Computed values

| Crystal | Symmetry | Theory | Wavelength of the reflectance dip [nm] | Reflectance at the dip [%] |
|---|---|---|---|---|
| tetragonal CaHfSb | P4/nmm, no. 129 | r²SCAN+rVV10 | 540 | 30 |